First-principles data

Crystal	Case	Theory	Remark	¹⁷O C_Q [MHz]
amorphous In-Ga oxide (In:Ga = 1:5)	O atom (bonded to 1 In and 2 Ga; 1.81 Å from the defect) at an O vacancy holding two H (charge +2; as one H on metal and a hydroxyl; the missing O was bonded to 1 In and 2 Ga; nearest metals Ga at 1.8 Å, Ga at 1.9 Å, In at 2.3 Å, Ga at 3.1 Å and Ga at 3.3 Å)	HSE06 on r²SCAN geometries	such values missed their lab check; a learned potential made the glass	-4.86